Calculated properties

compound, symmetry, system, method, remark, result
Ni5SnSe2, I4/mmm, -, r2SCAN+rVV10, -, lattice constant a 3.659 Å; c-axis length 18.10 Å; ρ 7.813 g/cm³; mean NN distance 2.382 Å; average interlayer spacing 9.048 Å
CsKSb3, Fmmm, "substitutional strontium impurity at the potassium site (Sr_K), substituted fraction x = 1/6", LDA, doubtful: it includes the strain energy of another functional's geometry, substitution energy E_sub -1.14 eV
Pd5InGe, P4/mmm, "neutral palladium antisite on the indium site (Pd_In), relative to the pure elements, supercell of 28 atoms", r2SCAN, -, E_form 2.06 eV
Ti2NbGe6, C222, "(001) face, d_slab = 6.7 Å", vdW-DF2, doubtful: it includes the strain energy of another functional's geometry, specific surface energy 1.02 J/m²
AgCu5, Cmmm, "(100) face, d_slab = 10.9 Å", HSE06, -, electron work function 4.33 eV
Mn2TiS4, C2/m, "(010) face, d_slab = 8.2 Å", HSE06, doubtful, electron work function 5.32 eV
Hg3S2Se, Cc, "(010) face, d_slab = 6.3 Å", r2SCAN, -, ionization energy 5.67 eV
Cd2Hg3Zn3S8, P-4, -, HSE06, -, theoretical max. energy gap near EF 1.736 eV; theoretical energy gap between occupied and unoccupied states 1.736 eV
SrPdF6, R-3, "neutral missing fluorine atom (v_F), supercell of 32 atoms", WC, -, total spin moment per cell 1 μB; maximum site-projected spin moment 0.672 μB
Co2PdNi2, -, "slab model of the (10-11) surface, with a thickness of about 9 Å, orientation given in the ordered crystal's own axes", AM05, -, electron work function 4.38 eV
NbRu3, I4/mmm, "(100) face, d_slab = 3.8 Å", r2SCAN, -, electronic density of states near the Fermi level (within about 0.2 eV) 1.629 states/eV per atom
WMo2AlN4, P3m1, -, HSE06, -, theoretical band gap Eg 0.00 eV
ytterbium(II) bromide, Pnnm, "(110) face, d_slab = 9.3 Å", HSE06, doubtful: two programs disagree under PBEsol; 4f levels left out, theoretical minimum direct band gap 5.428 eV
pyroxene-type BiGaO3, -, "substitutional arsenic impurity at the gallium site (As_Ga), 12.5% As doping", PBEsol, -, theoretical max. energy gap near EF 1.075 eV; theoretical energy gap between occupied and unoccupied states 1.075 eV
HfZrAuAg, P4mm, -, r2SCAN, -, electronic density of states near the Fermi level (within about 0.2 eV) 0.499 states/eV per atom; mean Fermi velocity ⟨vF⟩ 4.755 10⁵ m/s
Si5C, P-4m2, "neutral missing silicon atom (v_Si) (site 3 of 6), supercell of 48 atoms", TM, doubtful, electronic density of states near the Fermi level (within about 0.4 eV) 0.138 states/eV per atom
Au6AgIn3, P21/m, -, BEEF-vdW, -, electronic density of states near the Fermi level (within about 0.4 eV) 0.311 states/eV per atom
Pb2ClF5, I4mm, -, r2SCAN, -, harmonic mean of the directional hole effective masses 0.848 m0
TiZr4In, P2/m, -, PET-OMat-S (machine-learned potential), -, volume 21.9 Å^3/atom
Ho2PdZn, P4/mmm, -, SevenNet-l3i5 (machine-learned potential), -, E_form -0.65 eV per atom
orthorhombic cadmium stannate, -, "substitutional lithium impurity at the cadmium site (Li_Cd), substituted fraction x = 1/8", r2SCAN, -, substitution energy E_sub 0.56 eV
Co3Ni5, Pmm2, "neutral Co-on-Ni antisite (site 5 of 5), 32-atom cell, Co-rich", r2SCAN+rVV10, doubtful: it includes the strain energy of another functional's geometry, E_form -0.02 eV
SrHg3, P63/mmc, "substitutional barium impurity at the strontium site (Ba_Sr), substituted fraction x = 1/6", PBEsol, -, substitution energy E_sub 0.02 eV
Ta4Re2MoIr, Pmmm, -, LDA, doubtful: the cell and its end members may not have kept one structure, mixing energy relative to Ta4Mo3Ir and Ta4Re3Ir in the Pmmm structure -17.01 meV per atom
RhCoZnSn, F-43m, "(110) surface, 6.4 Å film", HISS, -, electronic density of states near the Fermi level (within about 0.2 eV) 0.279 states/eV per atom; maximum site-projected spin moment 1.920 μB
Pt2Ni3, I4/mmm, "(101) face, d_slab = 5.3 Å", PBEsol, -, electron work function 5.17 eV
D03 Cu3Al, -, "substitutional ruthenium impurity at the copper site (Ru_Cu) (next to 4 Al and 4 Cu), substituted fraction x = 1/24", r2SCAN, -, electronic density of states near the Fermi level (within about 0.4 eV) 0.239 states/eV per atom
HgZn2SSe2, Cm, "(010) face, d_slab = 8.0 Å", HSE06, -, theoretical band gap Eg 2.33 eV
AlPS3Se, P1, "substitutional bromine impurity at the sulfur site (Br_S) (site 2 of 3), substituted fraction x = 1/18", rev-vdW-DF2, -, total spin moment per cell 1 μB; maximum site-projected spin moment 0.222 μB
SnGe4, C2/m, "substitutional antimony impurity at the tin site (Sb_Sn), substituted fraction x = 1/6", PET-OMAD-S (machine-learned potential), -, substitution energy E_sub 0.08 eV
roquesite (copper indium sulfide), -, "substitutional hafnium impurity at the copper site (Hf_Cu), substituted fraction x = 1/8", r2SCAN, -, lattice constant a 5.609 Å; c-axis length 11.25 Å; mean distance between the dopant and its 4 nearest neighbours 2.422 Å; change in average atomic volume 4.255 %
RbNa2Bi, Pmmn, -, PET-OMat-S (machine-learned potential), without LO-TO splitting, maximum zone-center phonon frequency (no LO-TO splitting) 170 cm^-1